Within DFT (PBEsol), Zr2Ti2NbWN6 [#156] ((1+1) SL) is found to have an atomic volume of 10.4 A^3/atom.